{"formula": "tetragonal ordered Sn0.1Si0.4Ge0.5", "sg": "I-4", "xc": "PET-MAD-S 1.6+D3(BJ) (machine-learned potential)", "elastic constant C44 [GPa]": 53.36, "Poisson's ratio (Hill average)": 0.258, "Vickers hardness (empirical estimate) [GPa]": 6.440}
{"formula": "body-centered cubic gold", "xc": "DFT-PBE", "density of states within about 0.4 eV of the Fermi level [states/eV per atom]": 0.287, "elastic constant C11 [GPa]": 131.8, "elastic constant C12 [GPa]": 140.9, "elastic constant C44 [GPa]": 54.49}
{"formula": "triclinic ordered BaSe0.75S1.25", "sg": "P1", "xc": "DFT-PBE", "remark": "doubtful: it includes the strain energy of another functional's geometry", "energy of mixing from BaSe2 and BaS2 in the C2/c structure [meV/atom]": 14.36}
{"formula": "monoclinic ordered In0.5Ga0.5AlS3", "sg": "Cm", "xc": "PET-OMAD-S (machine-learned potential)", "volume [Å³/atom]": 19.9}
{"formula": "double perovskite strontium magnesium tungstate", "sg": "I4/m", "case": "(100) surface, 11.1 Å film", "xc": "DFT (LDA)", "remark": "doubtful: it includes the strain energy of another functional's geometry", "surface energy [J/m2]": 1.69}
{"formula": "monoclinic La3Y3Nb2O14", "sg": "C2", "xc": "DFT-r2SCAN", "formation energy [eV/atom]": -3.66}
{"formula": "B20 cobalt monosilicide", "sg": "P213", "case": "V_Co⁰ center, 32-atom cell", "xc": "DFT-PBE", "theoretical gap between filled and empty levels [eV]": 0.000}
{"formula": "trigonal ordered Sn0.25Si0.75", "sg": "P3m1", "xc": "DFT-PBE", "remark": "doubtful: it includes the strain energy of another functional's geometry", "formation energy [eV/atom]": 0.16}